First-principles data

r2SCAN+rVV10 run on methylated amorphous SiO2 (a model of SiOCH), with 2.8 Si-CH3 and 1.4 OH per nm², carrying the product of O-H* + Ru(tmm)(CO)3 → O-Ru(CO)3(tmm·H)*, reaction Ru(CO)3(tmm·H)* + H2 → Ru(CO)2(tmm·H)(H2)* + CO, 1.45 nm² cell (remark: one patch of a glass that a learned potential made; the precursor's own reaction is doubtful; the slab may have a lower form) finished: product-state length of the newly formed Ru–H bond = 1.80 angstrom